Relaxed structures from a DFT study of Be on Ga's site at the Ga core of the 90° Shockley partial in GaSb (F-43m)

They can include metastable forms and reference structures, such as a clean host or a free molecule. Learned potentials proposed many of the starting structures, and made any amorphous part.

The host after the guest has left (288 Ga and 288 Sb atoms), relaxed in r2SCAN:
576
Lattice="21.2393 -21.3152 0.0118 23.7565 21.3152 -0.032 0 0 17.3492" pbc="T T T"
Sb 22.119 -18.212 0.035
Ga 24.588 -17.309 0.035
Sb 16.965 -14.657 0.026
Sb 24.478 -14.655 0.02
Ga 19.471 -13.764 0.027
Ga 26.938 -13.719 0.011
Sb 11.88 -11.116 0.029
Sb 19.439 -11.099 0.016
Sb 26.904 -11.082 0.001
Ga 14.401 -10.214 0.004
Ga 21.945 -10.213 0.01
Sb 21.981 -7.552 0.004
Ga 16.979 -6.675 0.002
Ga 24.488 -6.655 -0.002
Ga 31.887 -6.737 0
Ga 9.322 -6.621 0.026
Sb 39.178 -4.052 0.003
Sb 24.609 -3.995 -0.006
Sb 9.244 -3.944 0.035
Ga 4.158 -3.105 0.033
Sb 20.014 -0.471 -0.009
Sb 41.311 -0.467 0.023
Ga 15.504 0.698 0.02
Sb 38.332 3.032 0.022
Sb 8.257 3.125 0.006
Sb 22.857 3.106 -0.014
Ga 33.076 3.894 0.039
Ga 25.391 4.012 -0.011
Ga 40.821 3.993 0.014
Sb 33.096 6.59 0.012
Sb 18.052 6.693 -0.014
Sb 25.505 6.67 -0.008
Ga 28.033 7.546 -0.002
Ga 35.631 7.498 0.006
Ga 20.548 7.57 -0.015
Sb 20.568 10.217 -0.009
Sb 28.07 10.213 -0.002
Ga 15.613 11.061 0.004
Ga 23.061 11.111 -0.011
Ga 30.59 11.096 0.013
Sb 15.581 13.69 0.034
Sb 23.024 13.765 -0.01
Sb 30.569 13.772 0.003
Ga 18.039 14.622 -0.01
Ga 25.518 14.656 -0.007
Sb 25.419 17.312 -0.008
Ga 20.387 18.194 -0.002
Ga 34.377 -3.279 0.091
Sb 3.804 -0.448 0.133
Ga 1.253 0.448 0.059
Ga 38.769 0.365 0.079
Ga 8.736 0.472 0.129
Sb 34.81 -0.723 0.42
Ga 11.98 0.73 1.856
Sb 13.209 -3.908 2.04
Sb 30.62 -11.073 2.141
Ga 13.162 -6.6 2.115
Ga 15.818 -3.123 2.13
Sb 31.084 -0.494 2.12
Ga 18.829 0.457 2.147
Ga 26.284 0.457 2.108
Sb 26.639 3.104 2.147
Sb 11.776 3.32 2.102
Ga 9.398 7.622 2.107
Sb 18.381 -18.209 2.201
Ga 20.864 -17.303 2.202
Sb 20.748 -14.649 2.19
Sb 28.181 -14.608 2.166
Ga 15.652 -13.813 2.196
Ga 23.235 -13.758 2.186
Sb 15.649 -11.122 2.182
Sb 23.196 -11.102 2.176
Ga 33.124 -10.266 2.152
Ga 10.62 -10.189 2.201
Ga 18.171 -10.224 2.187
Ga 25.682 -10.199 2.173
Sb 33.114 -7.647 2.151
Sb 10.625 -7.489 2.194
Sb 18.212 -7.549 2.188
Sb 25.71 -7.549 2.166
Ga 35.587 -6.78 2.23
Ga 20.739 -6.668 2.175
Ga 28.203 -6.663 2.154
Sb 5.468 -3.966 2.209
Sb 20.866 -4.003 2.177
Sb 28.303 -4.012 2.155
Ga 23.395 -3.095 2.161
Ga 30.803 -3.149 2.163
Ga 37.993 -3.112 2.175
Ga 7.975 -3.018 2.241
Sb 16.274 -0.472 2.216
Sb 37.426 -0.535 2.172
Sb 23.725 -0.446 2.155
Ga 42.538 0.453 2.169
Sb 34.303 2.984 2.241
Sb 4.595 3.103 2.192
Sb 19.126 3.105 2.152
Ga 36.955 3.829 2.192
Ga 21.642 4.007 2.15
Ga 29.217 3.96 2.155
Ga 7.021 4.072 2.153
Ga 14.278 4.118 2.178
Sb 36.886 6.545 2.171
Sb 29.297 6.636 2.16
Sb 14.333 6.741 2.155
Sb 21.757 6.662 2.155
Ga 31.846 7.488 2.196
Ga 16.835 7.56 2.163
Ga 24.264 7.564 2.158
Sb 16.846 10.193 2.171
Sb 24.305 10.224 2.16
Sb 31.865 10.186 2.179
Ga 19.324 11.097 2.159
Ga 26.814 11.116 2.163
Sb 19.285 13.743 2.158
Sb 26.792 13.78 2.165
Ga 21.763 14.639 2.159
Ga 29.302 14.681 2.173
Sb 21.656 17.287 2.154
Ga 24.125 18.19 2.158
Sb 23.803 20.849 2.175
Sb 35.581 -4.162 2.261
Ga 5.121 0.466 2.274
Sb 7.737 -0.345 2.442
Ga 33.578 0.404 2.432
Sb 12.636 -0.455 4.113
Ga 38.863 0.421 4.187
Sb 19.448 -11.105 4.349
Sb 26.904 -11.11 4.338
Ga 14.39 -10.184 4.342
Ga 21.952 -10.216 4.344
Ga 29.382 -10.227 4.318
Sb 21.989 -7.558 4.337
Sb 29.385 -7.599 4.321
Sb 14.407 -7.488 4.321
Ga 31.884 -6.814 4.316
Ga 24.49 -6.654 4.332
Ga 16.949 -6.628 4.349
Sb 31.902 -4.201 4.312
Sb 24.612 -3.999 4.325
Sb 39.22 -4.042 4.33
Ga 12.025 -3.079 4.267
Ga 19.609 -3.095 4.332
Ga 27.119 -3.101 4.321
Sb 27.406 -0.452 4.309
Sb 41.394 -0.466 4.348
Ga 29.914 0.418 4.285
Ga 22.49 0.459 4.325
Sb 30.441 3.048 4.345
Sb 15.438 3.128 4.312
Sb 22.855 3.105 4.317
Ga 17.939 4.004 4.328
Ga 25.394 4.006 4.311
Ga 40.839 3.997 4.332
Ga 10.6 4.204 4.338
Sb 18.033 6.651 4.329
Sb 25.511 6.67 4.32
Sb 10.633 6.809 4.281
Ga 20.528 7.547 4.324
Ga 35.63 7.488 4.341
Ga 13.125 7.616 4.331
Ga 28.04 7.556 4.321
Sb 13.124 10.236 4.326
Sb 20.559 10.196 4.323
Sb 28.084 10.229 4.327
Ga 15.622 11.061 4.345
Ga 23.05 11.099 4.329
Ga 30.609 11.128 4.337
Sb 23.014 13.752 4.329
Sb 30.611 13.817 4.337
Ga 18.057 14.631 4.332
Ga 25.505 14.643 4.331
Sb 25.394 17.298 4.33
Ga 20.432 18.196 4.33
Sb 22.124 -18.209 4.369
Ga 24.594 -17.304 4.373
Sb 16.977 -14.658 4.358
Sb 24.477 -14.654 4.356
Ga 19.481 -13.766 4.357
Ga 26.948 -13.754 4.351
Sb 11.878 -11.124 4.364
Ga 9.376 -6.534 4.373
Sb 17.036 -3.948 4.356
Sb 9.377 -3.822 4.385
Ga 34.343 -3.299 4.432
Ga 4.122 -3.116 4.365
Sb 3.787 -0.454 4.372
Sb 19.922 -0.442 4.377
Ga 1.269 0.454 4.351
Ga 15.124 0.489 4.398
Sb 38.345 3.061 4.35
Sb 8.175 3.239 4.367
Ga 33.072 3.863 4.422
Sb 33.096 6.568 4.39
Sb 15.605 13.684 4.365
Ga 8.788 0.681 4.748
Sb 33.978 -0.699 4.849
Ga 11.026 0.683 5.842
Sb 31.296 -0.611 6.278
Ga 30.775 -3.188 6.45
Sb 37.79 -0.476 6.418
Sb 11.809 3.173 6.413
Sb 18.372 -18.21 6.54
Ga 20.859 -17.311 6.541
Sb 20.744 -14.654 6.53
Sb 28.177 -14.598 6.537
Ga 15.702 -13.76 6.522
Ga 23.233 -13.763 6.527
Sb 15.673 -11.087 6.507
Sb 23.192 -11.107 6.515
Sb 30.624 -11.064 6.492
Ga 10.62 -10.19 6.531
Ga 18.19 -10.208 6.511
Ga 25.679 -10.205 6.504
Ga 33.119 -10.229 6.506
Sb 25.706 -7.557 6.5
Sb 33.117 -7.605 6.507
Sb 10.626 -7.492 6.538
Sb 18.226 -7.542 6.5
Ga 35.608 -6.777 6.545
Ga 20.748 -6.661 6.498
Ga 28.199 -6.676 6.49
Ga 13.161 -6.587 6.512
Sb 5.422 -4.011 6.528
Sb 20.87 -4.001 6.486
Sb 28.286 -4.035 6.49
Sb 13.209 -3.892 6.515
Ga 7.909 -3.056 6.54
Ga 23.397 -3.098 6.487
Ga 37.991 -3.141 6.492
Ga 15.796 -3.023 6.547
Sb 23.716 -0.448 6.479
Ga 26.232 0.477 6.47
Ga 42.602 0.461 6.497
Sb 4.576 3.115 6.54
Sb 19.125 3.092 6.497
Sb 26.616 3.118 6.488
Ga 14.287 4.045 6.49
Ga 21.64 3.996 6.486
Ga 29.179 3.997 6.483
Ga 37.05 3.973 6.522
Sb 36.949 6.643 6.511
Sb 14.329 6.683 6.482
Sb 21.755 6.656 6.492
Sb 29.279 6.662 6.497
Ga 16.82 7.546 6.499
Ga 24.263 7.549 6.49
Ga 31.822 7.526 6.524
Ga 9.403 7.624 6.471
Sb 16.846 10.183 6.51
Sb 24.3 10.208 6.496
Sb 31.857 10.21 6.512
Ga 19.329 11.08 6.493
Ga 26.807 11.093 6.498
Sb 19.3 13.723 6.487
Sb 26.774 13.754 6.5
Ga 21.772 14.643 6.502
Ga 29.278 14.644 6.502
Sb 21.674 17.295 6.502
Ga 24.145 18.203 6.508
Sb 23.888 20.869 6.528
Sb 35.589 -4.152 6.579
Sb 7.33 -0.437 6.649
Ga 4.851 0.455 6.595
Ga 18.662 0.455 6.561
Sb 34.53 3.032 6.59
Ga 7.01 4.082 6.56
Sb 16.058 -0.358 6.717
Ga 35.329 0.461 6.794
Sb 11.036 -0.422 8.292
Ga 30.092 0.427 8.488
Sb 39.218 -4.086 8.646
Ga 27.116 -3.088 8.647
Ga 11.699 -3.021 8.578
Sb 20.012 -0.464 8.642
Sb 27.505 -0.45 8.582
Ga 38.925 0.42 8.596
Ga 22.527 0.462 8.64
Sb 30.467 3.073 8.623
Ga 10.666 4.116 8.594
Sb 10.639 6.739 8.619
Ga 13.123 7.584 8.645
Sb 13.124 10.205 8.646
Sb 22.118 -18.209 8.719
Ga 24.582 -17.302 8.716
Sb 16.972 -14.649 8.699
Sb 24.483 -14.646 8.699
Ga 19.479 -13.761 8.698
Ga 26.942 -13.705 8.692
Sb 11.878 -11.11 8.705
Sb 19.443 -11.098 8.685
Sb 26.917 -11.065 8.678
Ga 14.401 -10.213 8.679
Ga 21.948 -10.21 8.681
Ga 29.401 -10.175 8.657
Sb 21.983 -7.55 8.672
Sb 14.443 -7.532 8.655
Sb 29.426 -7.537 8.661
Ga 16.978 -6.66 8.67
Ga 24.487 -6.653 8.667
Ga 31.923 -6.682 8.669
Ga 9.298 -6.636 8.705
Sb 9.205 -3.969 8.715
Sb 17.102 -3.995 8.656
Sb 24.607 -3.994 8.658
Sb 31.969 -4.037 8.656
Ga 4.151 -3.11 8.718
Ga 19.652 -3.112 8.66
Sb 41.423 -0.461 8.67
Sb 8.258 3.115 8.684
Sb 22.857 3.108 8.658
Sb 38.353 3.051 8.688
Sb 15.521 3.242 8.669
Ga 33.079 3.886 8.7
Ga 25.388 4.01 8.659
Ga 40.846 4.005 8.684
Ga 17.999 4.072 8.661
Sb 33.097 6.586 8.678
Sb 18.069 6.701 8.665
Sb 25.501 6.668 8.665
Ga 28.028 7.541 8.672
Ga 35.625 7.508 8.672
Ga 20.555 7.58 8.662
Sb 20.575 10.224 8.667
Sb 28.062 10.206 8.673
Ga 15.614 11.061 8.678
Ga 23.066 11.111 8.667
Ga 30.581 11.086 8.685
Sb 15.591 13.691 8.706
Sb 23.027 13.763 8.672
Sb 30.552 13.757 8.678
Ga 18.061 14.593 8.652
Ga 25.519 14.652 8.674
Sb 25.416 17.307 8.678
Ga 20.417 18.188 8.668
Ga 34.477 -3.259 8.792
Sb 3.807 -0.453 8.827
Ga 8.568 0.437 8.802
Ga 1.279 0.454 8.77
Ga 14.928 0.687 8.986
Sb 35.006 -0.678 9.232
Ga 12.657 0.686 10.034
Sb 37.594 -0.646 10.615
Sb 13.227 -3.868 10.692
Sb 11.876 3.174 10.716
Sb 28.182 -14.614 10.841
Sb 23.196 -11.098 10.849
Sb 30.619 -11.074 10.815
Ga 33.12 -10.263 10.82
Ga 25.682 -10.192 10.847
Sb 18.215 -7.556 10.848
Sb 33.112 -7.644 10.821
Sb 25.712 -7.541 10.837
Ga 20.739 -6.67 10.843
Ga 13.17 -6.563 10.781
Ga 28.205 -6.649 10.826
Sb 20.869 -4.007 10.837
Sb 28.302 -3.998 10.818
Ga 38.008 -3.255 10.831
Ga 15.853 -3.057 10.8
Ga 23.395 -3.096 10.826
Ga 30.804 -3.134 10.829
Sb 31.07 -0.477 10.753
Sb 16.426 -0.441 10.844
Sb 23.737 -0.447 10.803
Ga 18.913 0.455 10.837
Ga 26.283 0.46 10.765
Sb 19.158 3.108 10.825
Sb 26.639 3.106 10.817
Ga 36.929 3.84 10.842
Ga 21.656 4.013 10.83
Ga 29.218 3.955 10.825
Ga 7.015 4.063 10.816
Ga 14.283 4.173 10.79
Sb 29.298 6.634 10.832
Sb 36.881 6.554 10.835
Sb 21.766 6.667 10.831
Sb 14.355 6.777 10.831
Ga 9.4 7.62 10.774
Ga 16.852 7.58 10.832
Ga 24.269 7.565 10.835
Sb 16.859 10.207 10.844
Sb 24.307 10.223 10.839
Sb 31.868 10.191 10.849
Ga 19.335 11.106 10.837
Ga 26.814 11.113 10.841
Sb 19.291 13.749 10.841
Sb 26.789 13.775 10.846
Ga 21.768 14.644 10.84
Sb 21.658 17.293 10.841
Ga 24.127 18.195 10.845
Sb 18.386 -18.201 10.88
Ga 20.87 -17.299 10.884
Sb 20.747 -14.646 10.867
Ga 15.651 -13.813 10.866
Ga 23.235 -13.754 10.862
Sb 15.648 -11.122 10.856
Ga 10.621 -10.176 10.874
Ga 18.172 -10.229 10.855
Sb 10.634 -7.476 10.865
Ga 35.595 -6.813 10.911
Sb 5.458 -3.977 10.892
Ga 7.96 -3.032 10.929
Ga 42.53 0.463 10.868
Sb 34.28 2.995 10.922
Sb 4.588 3.101 10.871
Ga 31.844 7.494 10.862
Ga 29.297 14.673 10.853
Sb 23.804 20.855 10.882
Sb 35.571 -4.193 10.978
Ga 5.089 0.461 10.979
Sb 7.672 -0.369 11.139
Ga 33.556 0.412 11.131
Sb 12.688 -0.374 12.557
Ga 12.075 -2.977 12.911
Ga 38.638 0.427 12.945
Sb 15.453 3.12 12.922
Ga 10.65 4.147 12.892
Sb 10.646 6.767 12.922
Ga 24.595 -17.304 13.049
Sb 16.963 -14.665 13.032
Sb 24.474 -14.655 13.032
Ga 19.471 -13.772 13.032
Ga 26.946 -13.757 13.02
Sb 11.879 -11.121 13.034
Sb 19.441 -11.109 13.022
Sb 26.9 -11.113 13.011
Ga 14.389 -10.178 13.013
Ga 21.947 -10.219 13.017
Ga 29.377 -10.231 12.989
Sb 21.985 -7.56 13.008
Sb 29.375 -7.603 12.992
Sb 14.41 -7.48 12.984
Ga 31.877 -6.829 12.99
Ga 24.486 -6.654 13.004
Ga 16.961 -6.645 13.012
Ga 9.391 -6.514 13.042
Sb 31.878 -4.216 12.977
Sb 39.2 -4.052 13.043
Sb 17.063 -3.975 12.999
Sb 24.606 -3.998 12.993
Sb 9.421 -3.8 13.047
Ga 19.634 -3.107 13.005
Ga 27.111 -3.096 12.986
Sb 20.046 -0.462 13.022
Sb 41.228 -0.466 12.963
Sb 27.397 -0.447 12.975
Ga 29.914 0.409 12.951
Ga 15.173 0.463 12.959
Ga 22.575 0.459 13.003
Sb 30.436 3.045 13.022
Sb 22.873 3.111 12.995
Sb 38.308 3.08 13.005
Sb 8.201 3.23 13.017
Ga 17.941 4.005 12.981
Ga 25.406 4.01 12.991
Ga 40.829 3.987 13.004
Sb 18.043 6.654 12.997
Sb 25.52 6.673 12.997
Ga 35.627 7.49 13.014
Ga 13.12 7.626 12.988
Ga 20.534 7.552 12.998
Ga 28.048 7.559 12.996
Sb 13.117 10.241 12.998
Sb 20.562 10.202 13.003
Sb 28.092 10.232 13.003
Ga 15.621 11.047 13.018
Ga 23.052 11.102 13.007
Ga 30.616 11.134 13.011
Sb 23.013 13.757 13.012
Sb 30.625 13.825 13.011
Ga 18.049 14.619 13.017
Ga 25.505 14.645 13.011
Sb 25.394 17.301 13.015
Ga 20.402 18.199 13.004
Sb 22.125 -18.209 13.054
Ga 34.306 -3.293 13.13
Ga 4.124 -3.116 13.05
Sb 3.79 -0.454 13.094
Ga 1.259 0.453 13.067
Ga 33.055 3.889 13.101
Sb 33.088 6.585 13.06
Sb 15.602 13.666 13.052
Ga 8.78 0.665 13.397
Sb 33.814 -0.7 13.539
Ga 11.096 0.751 14.326
Sb 31.226 -0.664 14.975
Ga 30.742 -3.251 15.129
Sb 11.806 3.212 15.051
Ga 14.279 4.059 15.06
Sb 14.33 6.695 15.14
Ga 9.411 7.603 15.108
Sb 18.35 -18.214 15.215
Ga 20.846 -17.318 15.216
Sb 20.731 -14.66 15.206
Sb 28.182 -14.602 15.204
Ga 15.696 -13.761 15.201
Ga 23.223 -13.77 15.201
Sb 15.67 -11.087 15.179
Sb 23.182 -11.113 15.19
Sb 30.622 -11.084 15.154
Ga 10.625 -10.187 15.206
Ga 18.189 -10.212 15.189
Ga 25.669 -10.214 15.177
Ga 33.114 -10.241 15.181
Sb 25.692 -7.565 15.174
Sb 33.102 -7.622 15.185
Sb 10.637 -7.485 15.205
Sb 18.227 -7.547 15.174
Ga 35.591 -6.793 15.22
Ga 20.75 -6.667 15.177
Ga 28.184 -6.694 15.164
Ga 13.169 -6.574 15.175
Sb 28.25 -4.052 15.161
Sb 5.447 -4.003 15.203
Sb 20.881 -4.008 15.166
Sb 13.216 -3.875 15.165
Ga 7.946 -3.065 15.201
Ga 15.826 -3.114 15.201
Ga 23.409 -3.098 15.168
Ga 37.935 -3.139 15.193
Sb 16.258 -0.461 15.169
Sb 23.746 -0.45 15.178
Sb 37.625 -0.482 15.187
Ga 42.449 0.44 15.17
Ga 18.826 0.458 15.181
Ga 26.261 0.472 15.165
Sb 4.596 3.117 15.21
Sb 19.132 3.105 15.158
Sb 26.621 3.117 15.169
Ga 21.651 4.004 15.162
Ga 29.181 3.996 15.162
Ga 37.031 3.967 15.213
Ga 7.032 4.081 15.205
Sb 36.946 6.639 15.183
Sb 21.762 6.661 15.166
Sb 29.284 6.663 15.174
Ga 16.824 7.548 15.16
Ga 31.824 7.532 15.205
Ga 24.271 7.554 15.166
Sb 16.846 10.182 15.186
Sb 24.306 10.213 15.171
Sb 31.861 10.216 15.188
Ga 19.325 11.087 15.171
Ga 26.814 11.098 15.172
Sb 19.288 13.732 15.18
Sb 26.784 13.76 15.174
Ga 21.759 14.653 15.176
Ga 29.291 14.651 15.174
Sb 21.651 17.308 15.18
Ga 24.124 18.207 15.181
Sb 23.783 20.866 15.188
Sb 35.547 -4.175 15.262
Ga 4.919 0.464 15.293
Sb 34.5 3.064 15.259
Sb 7.426 -0.438 15.366
Ga 35.122 0.469 15.473
Sb 11.349 -0.358 16.918
Ga 30.114 0.436 17.216
Ga 10.64 4.153 17.223
Ga 29.389 -10.21 17.323
Sb 29.398 -7.578 17.334
Sb 14.439 -7.531 17.324
Sb 31.907 -4.111 17.333
Sb 17.112 -4.009 17.342
Ga 19.664 -3.12 17.342
Ga 27.122 -3.093 17.336
Ga 11.756 -3.012 17.272
Sb 27.528 -0.454 17.279
Ga 22.536 0.459 17.336
Sb 30.468 3.082 17.305
Sb 15.445 3.289 17.309
Ga 17.99 4.058 17.327
Sb 10.636 6.766 17.284
Ga 13.127 7.579 17.311
Sb 13.125 10.201 17.323
